First-principles data

alpha-quartz SiO2 [P3221], Ir on Si's site, charge +2, spin 1/2, about C2 symmetry, nucleus: O with 2 Si at 1.58 to 1.63 Å, 3.89 Å from the atom with the most spin, mean of 2 alike by HSE -> isotropic ¹⁷O hyperfine coupling a -0.19 MHz, axial ¹⁷O hyperfine coupling b (A∥ = a + 2b) -0.91 MHz, quadrupole coupling eQVzz/h of ¹⁷O -5.54 MHz, field-gradient asymmetry η 0.27, net spin on the atom (in its Voronoi cell) 0.004 electrons, net p spin on the atom (in its PAW sphere) 0.004 electrons
m-HfO2, interstitial Mo (Mo_i), charge -3, spin 1/2, about C1 symmetry, nucleus: O with 3 Hf at 2.01 to 2.14 Å, 3.1 Å from the atom with the most spin by HSE (remark: this charge is never the stable one) -> isotropic ¹⁷O hyperfine coupling a -19.0 MHz, axial ¹⁷O hyperfine coupling b (A∥ = a + 2b) -5.45 MHz, quadrupole coupling eQVzz/h of ¹⁷O 1.13 MHz, field-gradient asymmetry η 0.83, net spin on the atom (in its Voronoi cell) 0.054 electrons, net s spin on the atom (in its PAW sphere) 0.002 electrons
wurtzite ZnO [P63mc], Sn on Zn's site, charge +1, spin 1/2, about C3v symmetry, nucleus: O with 4 Zn at 1.97 to 2.02 Å, 3.17 Å from the atom with the most spin by DD-PBE0 on HSE06 geometries (remark: probably depends on the cell's size) -> isotropic ¹⁷O hyperfine coupling a -30.9 MHz, axial ¹⁷O hyperfine coupling b (A∥ = a + 2b) -1.53 MHz, quadrupole coupling eQVzz/h of ¹⁷O 0.28 MHz, net spin on the atom (in its Voronoi cell) 0.016 electrons
alpha-Al2O3 [R-3c], C–vacancy defect pair (C_O–V_O), charge +1, spin 1/2, about C1 symmetry, nucleus: O with 4 Al at 1.87 to 1.98 Å, 2.82 Å from the atom with the most spin by DD-PBE0 on HSE06 geometries -> isotropic ¹⁷O hyperfine coupling a -9.94 MHz, axial ¹⁷O hyperfine coupling b (A∥ = a + 2b) -2.89 MHz, quadrupole coupling eQVzz/h of ¹⁷O 1.89 MHz, net spin on the atom (in its Voronoi cell) 0.016 electrons
anatase TiO2, Cu replacing Ti (Cu_Ti), charge +1, spin 2, about Cs symmetry, nucleus: O with 1 Cu at 2.04 Å and 2 Ti at 2.08 to 2.15 Å, 2.04 Å from the atom with the most spin by HSE (remark: a lower, rearranged state exists) -> isotropic ¹⁷O hyperfine coupling a -21.1 MHz, axial ¹⁷O hyperfine coupling b (A∥ = a + 2b) -30.2 MHz, quadrupole coupling eQVzz/h of ¹⁷O -13.1 MHz, field-gradient asymmetry η 0.11, net spin on the atom (in its Voronoi cell) 0.993 electrons, net s spin on the atom (in its PAW sphere) 0.017 electrons
monoclinic ZrO2, As replacing Zr (As_Zr), charge 0, spin 1/2, about C1 symmetry, nucleus: O with 3 Zr at 2.09 to 2.21 Å, 2.51 Å from the atom with the most spin by PBEsol on HSE06 geometries (remark: this charge is never the stable one) -> isotropic ¹⁷O hyperfine coupling a -14.9 MHz, axial ¹⁷O hyperfine coupling b (A∥ = a + 2b) -6.37 MHz, quadrupole coupling eQVzz/h of ¹⁷O -1.61 MHz, net spin on the atom (in its Voronoi cell) 0.046 electrons
β-Ga2O3, Mg–H defect pair (Mg_Ga–H_i), charge +1, spin 1/2, on the Ga site with 6 O at a mean 2.00 Å, about C1 symmetry, nucleus: O with 2 Ga at 1.92 to 2.11 Å and 1 Mg at 2.13 Å, with the most spin by PBEsol on HSE06 geometries -> isotropic ¹⁷O hyperfine coupling a -22.1 MHz, axial ¹⁷O hyperfine coupling b (A∥ = a + 2b) -78.7 MHz, quadrupole coupling eQVzz/h of ¹⁷O -6.51 MHz, net spin on the atom (in its Voronoi cell) 0.540 electrons
hexagonal GeO2, oxygen divacancy (V_O–V_O), charge +1, spin 1/2, about C1 symmetry, nucleus: O with 2 Ge at 1.73 to 1.78 Å, 1.78 Å from the atom with the most spin, the higher in isotropic coupling's size of 2 such by HSE (remark: this charge is never the stable one) -> isotropic ¹⁷O hyperfine coupling a -71.0 MHz, axial ¹⁷O hyperfine coupling b (A∥ = a + 2b) -8.31 MHz, quadrupole coupling eQVzz/h of ¹⁷O -7.54 MHz, field-gradient asymmetry η 0.58, net spin on the atom (in its Voronoi cell) 0.051 electrons, net s spin on the atom (in its PAW sphere) 0.008 electrons